With r2SCAN, we obtain for an O atom (bonded to 1 In, 1 Ga and 2 Zn at 1.88 to 2.29 Å) in underdense amorphous InGaZnO4 of density 4.75 g/cm³ (defect-free quenched configuration #1) (remark: such values missed their lab check; a learned potential made the glass) a ¹⁷O NMR quadrupolar coupling parameter C_Q of -3.41 MHz and a quadrupolar asymmetry parameter η_Q of 0.67.